{"compound": "orthorhombic AuF₄", "space_group": "Fdd2, No. 43", "method": "r²SCAN", "average on-site IFC (Au) [N/m]": 625, "average on-site IFC (F) [N/m]": 140}
{"compound": "monoclinic MgO₉Zr₄", "space_group": "C2/m, No. 12", "method": "r²SCAN", "average on-site IFC (Mg) [N/m]": 182, "average on-site IFC (Zr) [N/m]": 359, "average on-site IFC (O) [N/m]": 216}
{"compound": "Fr2TcF6", "space_group": "P-3m1", "method": "r²SCAN", "average on-site IFC (Fr) [N/m]": 34, "average on-site IFC (Tc) [N/m]": 653, "average on-site IFC (F) [N/m]": 120}
{"compound": "orthorhombic Cd₄S₃Se", "space_group": "Pmn2₁, No. 31", "method": "r2SCAN+rVV10", "average on-site IFC (Cd) [N/m]": 96, "average on-site IFC (Se) [N/m]": 122, "average on-site IFC (S) [N/m]": 127}